SOGGA11 gives BaNi3O8Ru (R-3m) a density of electronic states g(E) within roughly 0.4 eV on either side of the Fermi level of 0.586 states/eV per atom, a spin polarization ratio near the Fermi energy of 26.59 % and a maximum site-projected spin moment of 1.315 Bohr magnetons.
MS2 gives AgAuIn4Pd6 (P3m1) a density of electronic states g(E) within roughly 0.4 eV on either side of the Fermi level of 0.349 states/eV per atom.
vdW-DF-cx predicts that Ta2WN3 (P3) (-3% biaxial strain in the (0001) plane) has a density of electronic states g(E) within roughly 0.4 eV on either side of the Fermi level of 0.400 states/eV per atom.
r²SCAN+SOC predicts that La2AsSe (C2/c) has a density of electronic states g(E) within roughly 0.4 eV on either side of the Fermi level of 0.416 states/eV per atom.
DFT (LDA) gives BaO6RuTi (P-31m) (under 4.5 GPa pressure) a density of electronic states g(E) within roughly 0.4 eV on either side of the Fermi level of 0.713 states/eV per atom.
DFT (PBEsol) predicts that Ba4CoCuSi6 (Fmm2) has a density of electronic states g(E) within roughly 0.4 eV on either side of the Fermi level of 0.590 states/eV per atom, a spin polarization ratio near the Fermi energy of -7.71 %, a Hill shear modulus of 36.73 GPa, a polycrystalline Young's modulus (Hill) of 91.62 GPa, a maximum site-projected spin moment of 0.792 Bohr magnetons and a Hill-averaged Poisson ratio of 0.247.
mBEEF gives AuMg3Rh4 (I41/amd) (under 7.5 GPa pressure) a density of electronic states g(E) within roughly 0.4 eV on either side of the Fermi level of 0.748 states/eV per atom.
rMS-RPBEl gives Hf2NOZr6 (P4/mmm) (P4/mmm atomic arrangement with 33% mixed pairs) a density of electronic states g(E) within roughly 0.4 eV on either side of the Fermi level of 0.797 states/eV per atom.
MGGAC predicts that Mn3GeSn2 (P6/mmm) (spins alternating (0001) planes) has a density of electronic states g(E) within roughly 0.4 eV on either side of the Fermi level of 0.625 states/eV per atom and a maximum site-projected spin moment of 3.401 Bohr magnetons.
DFT (PBEsol) predicts that MoAu5 (P2/m) has a density of electronic states g(E) within roughly 0.4 eV on either side of the Fermi level of 0.805 states/eV per atom, a Hill shear modulus of 37.92 GPa, a polycrystalline Young's modulus (Hill) of 106.0 GPa, a maximum site-projected spin moment of 1.291 Bohr magnetons, a Hill-averaged Poisson ratio of 0.398 and a vL (polycrystal) of 3.549 km s⁻¹.
rVV10 gives MoReS2Te2 (Cm) (applied [001]–[010] shear of +3.6%) a density of electronic states g(E) within roughly 0.4 eV on either side of the Fermi level of 0.306 states/eV per atom, a strain energy of 5.057 meV/atom and a shear stress of 1.999 GPa.
rev-vdW-DF2 predicts that W3ZrS7Te (P3m1) (-0.8% biaxial strain in the (0001) plane) has a density of electronic states g(E) within roughly 0.4 eV on either side of the Fermi level of 0.163 states/eV per atom, a strain energy of 2.026 meV/atom and an average in-plane stress (σxx + σyy)/2 (tensile > 0) of -1.969 GPa.
DFT (PBEsol) gives Cu7O12Sc (Im-3) a density of electronic states g(E) within roughly 0.4 eV on either side of the Fermi level of 0.433 states/eV per atom.
WC gives Y3InN2 (P63/mmc) (at 4 GPa) a density of electronic states g(E) within roughly 0.4 eV on either side of the Fermi level of 0.398 states/eV per atom.
DFT (r2SCAN) gives CdHgSe2 (P4/mmm) a density of electronic states g(E) within roughly 0.4 eV on either side of the Fermi level of 0.383 states/eV per atom.
v2-sregTM gives Co4Ge6Hf (I-42m) (remark: doubtful: the average over energy may be far from the value at the Fermi level itself, and can even change the other way) a density of electronic states g(E) within roughly 0.4 eV on either side of the Fermi level of 0.510 states/eV per atom.